First-principles data

Compound & Space group & Case & Theory & Largest spin moment on one atom [μB] & expt. \\
\hline
ilmenite-type nickel(II) titanate & - & at 8 GPa & WC & 1.510 & NiTiO3 (R-3) at ambient pressure: ordered moment 2.3 μB (for Ni, neutron diffraction) \\
Ti$_{2}$ZrMoSe$_{8}$ & C2/m & biaxially strained by +3% in the (100) plane & HISS & 1.988 & - \\